Compound, Symmetry, Method, Result
ThCr2Si2-type BaCo2As2, -, r2SCAN meta-GGA, energy of formation -0.63 eV per atom
Ca2CuO3, Immm, harmonic phonons in HSE06 (with PBEsol+U's Born charges), root-mean-square displacement of O along one axis at 298 K by HSE06 0.085 Å; mean frequency of O's phonons by HSE06 375 cm⁻¹
CdBe2Se3, Cc, "AMSET without the carriers' screening of phonons (r2SCAN's bands fitted to HSE06's, with spin-orbit coupling)", share of polar phonons in the pure crystal's scattering of holes at 900 K 97 %; ratio of the best axis's peak power factor with holes at 900 K by AMSET to the worst axis's at that doping 1.6; peak power factor with holes at 900 K by AMSET along the best axis 11.1 μW/(cm K²); conductivity with 10¹⁹ holes per cm³ at 900 K by AMSET 10 S/cm; mobility with 10¹⁹ holes per cm³ at 900 K by AMSET 6 cm²/(V s)
HfTe, P4/nmm, "r2SCAN+rVV10, from the Fermi surface", mean plasma frequency 2.61 eV